According to DFT-r2SCAN, monoclinic Eu2O2(SO4) [C2/c] has a solar absorptance at zero transmittance of 89 %, a daylight transmittance of a 10 nm film of 89 %, a spectral extent of optical hyperbolicity of 0.00 eV and an absorptive part ε_2 of the interband dielectric function averaged from 800 to 2500 nm of 2.3.
According to r2SCAN shifted to the HSE06 gap, monoclinic KZn2AsH2 [P2_1/m] has a principal index of refraction at λ = 589 nm with vibration direction 42° from c of 2.29, a n(589 nm) at 14° from the a axis of 2.40 and an index of refraction along b at a wavelength of 589 nm of 2.47.
According to DFT-r2SCAN, tetragonal Y7Zn [P4/mmm] has a calculated E_g of 0.0 eV.
According to DFT-r2SCAN, rhombohedral Ba3AgSbO6 [R-3c] has a ⟨V_Bader⟩(Ag) of 20.5 Å³, a ⟨V_Bader⟩(Ba) of 23.7 Å³, a ⟨V_Bader⟩(Sb) of 9.0 Å³ and a ⟨V_Bader⟩(O) of 14.1 Å³.
At the DFT-r2SCAN level, tetragonal Sc4MnZn3 [P4/mmm] shows a resistivity–mean free path product along the worst axis of 19.8 ×10⁻¹⁶ Ω m² and a transport spin polarization P_t of 36 %.
According to DFT-r2SCAN, LiMgSbO4 [Imma] has a ΔE(VB1–VB2) of 0.07 eV.
At the DFT-r2SCAN level, monoclinic NH4CmP4O12 [C2/c] shows a Cm local moment m_Cm of 6.51 Bohr magnetons.
According to DFT-r2SCAN, monoclinic Ti5TaN6 [C2/m] has an orbital-resolved DOS at E_F for Ti 3d (eV⁻¹ per Ti atom) of 0.78, an orbital-resolved DOS at E_F for Ta 5d (eV⁻¹ per Ta atom) of 0.45 and an orbital-resolved DOS at E_F for N 2p (eV⁻¹ per N atom) of 0.11.
According to DFT-r2SCAN, tetragonal FePt3 [I4/mmm] has a calculated E_g of 0.0 eV.
According to r2SCAN+U, CsYPuBr6 [P-31c] has an enthalpy of formation of -2.1 eV/atom.
At the DFT-r2SCAN level, orthorhombic SmAgAs2 [Pnma] shows a shear modulus μ of 47.5 GPa, a Young's modulus of 120 GPa, a Poisson's ratio of 0.26, a density ρ of 7.94 g/cm3, a bulk modulus (K) of 81.7 GPa and a universal anisotropy index A^U of 0.22.
According to DFT-r2SCAN, the Mössbauer signal from 99Ru nuclei in rhombohedral Ni2RuPdAl4 [R-3m] has a Ru Mössbauer shift δ (w.r.t. Ru metal) of -0.30 mm/s, a Ru quadrupole coupling constant of -0.24 mm/s, an electric field gradient V_zz at Ru of -3.11 ×10²¹ V/m² and a quadrupole asymmetry parameter for ruthenium of 0.00.